First-principles data

Compound, Symmetry, Method, Minimum optical phonon frequency ω_min at the Γ point (imaginary modes negative) [1/cm]
Cu2Ag2Co3, C2/m, MACE-MPA-0 (machine-learned potential), 72.18